Computed values

According to PBEsol ΔSCF on r²SCAN+rVV10 geometries, an N atom (in C11H24HfN3; bonded to 2 C and Hf, and to Hf of the surface) of reacted HfCp(NMe2)3 (turned into C11H24HfN3 (with H from the slab, on Hf and O)) on hydroxylated m-HfO2(001) at a bridging OH coverage of 7.6 nm⁻² (coverage 0.95 per nm²) (remark: not checked against measurements; other products may be lower) has a nitrogen 1s core-electron binding-energy shift relative to N bonded to 2 C and Hf in gaseous HfCp(NMe2)3, averaged over 3 such atoms of 0.39 eV.